Simulation summary

We ran LAK on r2SCAN geometries on an O atom (bonded to 2 In and 1 Ga; 3.33 Å from the defect) at an O vacancy (charge +2; the missing O was bonded to 1 In, 1 Ga and 1 Zn; nearest metals In at 2.4 Å, Zn at 2.5 Å, Ga at 3.0 Å, Ga at 3.4 Å and Zn at 3.8 Å) in low-density non-crystalline InGaZnO4 (mass density 4.75 g/cm³) (remark: such values missed their lab check; a learned potential made the glass; includes a lasting rearrangement of the glass) and found that its nuclear quadrupole coupling constant C_Q of ¹⁷O is 4.78 MHz. We ran DFT (r2SCAN) on an O atom (bonded to 1 Ga and 2 Zn; 3.19 Å from the defect) at interstitial H (charge +1; as a hydroxyl; nearest metals Ga at 2.4 Å, Zn at 2.5 Å, Zn at 2.6 Å, Zn at 3.1 Å and Ga at 3.2 Å) in amorphous multicomponent oxide with In, Ga and Zn cations in a mole ratio of 5:1:3 (remark: such values missed their lab check; a learned potential made the glass; includes a lasting rearrangement of the glass) and found that its nuclear quadrupole coupling constant C_Q of ¹⁷O is 4.84 MHz and its EFG asymmetry parameter η is 0.58. We ran DFT (r2SCAN) on an O atom (bonded to 4 In; 3.74 Å from the defect) at interstitial H (charge -1; as H on metal; nearest metals In at 1.9 Å, In at 2.0 Å, Ga at 2.8 Å, In at 3.0 Å and In at 3.1 Å) in amorphous multicomponent oxide with In, Ga and Zn cations in a mole ratio of 4:1:1 (remark: such values missed their lab check; a learned potential made the glass; usually not the lowest form at this charge) and found that its nuclear quadrupole coupling constant C_Q of ¹⁷O is -2.86 MHz and its EFG asymmetry parameter η is 0.56. We ran LAK on r2SCAN geometries on an O atom (bonded to 2 In and 1 Ga at 1.81 to 2.18 Å) in amorphous In-Ga oxide (In:Ga = 1:2) (defect-free, quenched sample 2) (remark: such values missed their lab check; a learned potential made the glass) and found that its nuclear quadrupole coupling constant C_Q of ¹⁷O is 4.80 MHz. We ran r2SCAN with semicore states on an O atom (bonded to 2 Ga and 1 Zn at 1.83 to 1.93 Å) in amorphous oxide of Ga and Zn in the atomic ratio 1:1 (quenched sample no. 1, free of defects) (remark: such values missed their lab check; a learned potential made the glass) and found that its nuclear quadrupole coupling constant C_Q of ¹⁷O is 5.18 MHz. We ran DFT (r2SCAN) on an O atom (bonded to 2 In and 2 Zn; 3.72 Å from the defect) at interstitial H (charge -1; as a hydroxyl; nearest metals Zn at 2.3 Å, Zn at 2.3 Å, Zn at 2.4 Å, Zn at 2.5 Å and Zn at 2.7 Å) in amorphous oxide of In and Zn in the atomic ratio 1:3 (remark: such values missed their lab check; a learned potential made the glass; it may ionize in a larger cell; metals trap two of the electrons, and in HSE06 such forms are almost never as stable as charge +1; includes a lasting rearrangement of the glass) and found that its nuclear quadrupole coupling constant C_Q of ¹⁷O is -3.48 MHz and its EFG asymmetry parameter η is 0.64. We ran DFT (r2SCAN) on an O atom (bonded to 2 Ga; 3.08 Å from the defect) at an O vacancy (charge +2; the missing O was bonded to 4 Ga; nearest metals Ga at 2.1 Å, Ga at 2.2 Å, Ga at 2.3 Å, Ga at 2.4 Å and Ga at 3.3 Å) in amorphous Ga2O3 (remark: such values missed their lab check; a learned potential made the glass) and found that its nuclear quadrupole coupling constant C_Q of ¹⁷O is 4.86 MHz and its EFG asymmetry parameter η is 0.84. We ran DFT (r2SCAN) on an O atom (bonded to 2 In, 1 Ga and 1 Zn; 3.62 Å from the defect) at an O vacancy (charge 0; the missing O was bonded to 3 Ga; nearest metals Ga at 1.5 Å, Ga at 1.7 Å, Ga at 2.3 Å, Ga at 3.1 Å and Zn at 3.1 Å) in amorphous multicomponent oxide with In, Ga and Zn cations in a mole ratio of 1:4:1 (remark: such values missed their lab check; a learned potential made the glass) and found that its nuclear quadrupole coupling constant C_Q of ¹⁷O is -3.15 MHz and its EFG asymmetry parameter η is 0.62. When an O atom (bonded to 2 In and 1 Ga; to 2 In, 1 Ga and 1 Zn without the defect; 3.66 Å from the defect) at an O vacancy (charge +2; the missing O was bonded to 1 In, 1 Ga and 2 Zn; nearest metals Zn at 2.6 Å, Zn at 2.9 Å, Ga at 3.1 Å, In at 3.1 Å and In at 3.4 Å) in amorphous multicomponent oxide with In, Ga and Zn cations in a mole ratio of 3:1:2 is calculated with LAK on r2SCAN geometries (remark: such values missed their lab check; a learned potential made the glass; includes a lasting rearrangement of the glass), the nuclear quadrupole coupling constant C_Q of ¹⁷O is 2.95 MHz. When an O atom (bonded to 1 In and 3 Zn; 3.25 Å from the defect) at an O vacancy (charge +2; the missing O was bonded to 2 In and 2 Zn; nearest metals In at 2.5 Å, Zn at 2.6 Å, Zn at 2.6 Å, Zn at 2.6 Å and In at 2.7 Å) in amorphous multicomponent oxide with In, Ga and Zn cations in a mole ratio of 5:1:6 is calculated with DFT (r2SCAN) (remark: such values missed their lab check; a learned potential made the glass), the nuclear quadrupole coupling constant C_Q of ¹⁷O is 3.39 MHz and the EFG asymmetry parameter η is 0.61. When an O atom (bonded to 2 In and 1 Ga; to 1 In and 2 Ga without the defect; 1.60 Å from the defect) at an O vacancy (charge +2; the missing O was bonded to 3 In and 1 Ga; nearest metals In at 2.0 Å, In at 2.4 Å, In at 2.7 Å, Ga at 2.9 Å and In at 3.2 Å) in amorphous multicomponent oxide with In, Ga and Zn cations in a mole ratio of 4:2:3 is calculated with LAK on r2SCAN geometries (remark: such values missed their lab check; a learned potential made the glass), the nuclear quadrupole coupling constant C_Q of ¹⁷O is 4.81 MHz. When an O atom (bonded to 4 In; 3.12 Å from the defect) at interstitial H (charge -1; as a hydroxyl; nearest metals In at 2.6 Å, In at 2.7 Å, In at 2.8 Å, In at 2.9 Å and In at 2.9 Å) in amorphous In2O3 is calculated with LAK on r2SCAN geometries (remark: such values missed their lab check; a learned potential made the glass; it may ionize in a larger cell; metals trap two of the electrons, and in HSE06 such forms are almost never as stable as charge +1; includes a lasting rearrangement of the glass), the nuclear quadrupole coupling constant C_Q of ¹⁷O is 2.13 MHz. We ran HSE06 on r2SCAN geometries on an O atom (bonded to 2 In and 2 Ga; 3.73 Å from the defect) at interstitial H (charge +1; as a hydroxyl; nearest metals In at 2.6 Å, In at 2.7 Å, In at 2.7 Å, In at 3.0 Å and Ga at 3.0 Å) in amorphous oxide of In and Ga in the atomic ratio 1:1 (remark: such values missed their lab check; a learned potential made the glass; includes a lasting rearrangement of the glass) and found that its nuclear quadrupole coupling constant C_Q of ¹⁷O is 2.73 MHz. When an O atom (bonded to 1 In, 1 Ga and 2 Zn; 3.37 Å from the defect) at interstitial H (charge -1; as a hydroxyl; nearest metals Ga at 2.3 Å, Zn at 2.5 Å, In at 2.7 Å, In at 2.8 Å and Zn at 2.8 Å) in amorphous In-Ga-Zn oxide (In:Ga:Zn = 2:1:1) is calculated with LAK on r2SCAN geometries (remark: such values missed their lab check; a learned potential made the glass; it may ionize in a larger cell; metals trap two of the electrons, and in HSE06 such forms are almost never as stable as charge +1; includes a lasting rearrangement of the glass; the sign means little, as η is near 1), the nuclear quadrupole coupling constant C_Q of ¹⁷O is 0.97 MHz. When an O atom (bonded to 3 In; 3.95 Å from the defect) at interstitial H (charge -1; as a hydroxyl; nearest metals In at 2.6 Å, Ga at 2.7 Å, In at 2.7 Å, In at 2.7 Å and In at 2.8 Å) in amorphous In-Ga-Zn oxide (In:Ga:Zn = 10:1:1) is calculated with DFT (r2SCAN) (remark: such values missed their lab check; a learned potential made the glass; it may ionize in a larger cell; metals trap two of the electrons, and in HSE06 such forms are almost never as stable as charge +1), the nuclear quadrupole coupling constant C_Q of ¹⁷O is 5.80 MHz and the EFG asymmetry parameter η is 0.45. When an O atom (bonded to 3 Ga; 3.10 Å from the defect) at an O vacancy holding two H (charge 0; as two H on metals; the missing O was bonded to 3 Ga; nearest metals Ga at 1.6 Å, Ga at 2.0 Å, Ga at 2.1 Å, Ga at 3.5 Å and Ga at 3.5 Å) in amorphous Ga-Zn oxide (Ga:Zn = 5:1) is calculated with DFT (r2SCAN) (remark: such values missed their lab check; a learned potential made the glass), the nuclear quadrupole coupling constant C_Q of ¹⁷O is 4.21 MHz and the EFG asymmetry parameter η is 0.61.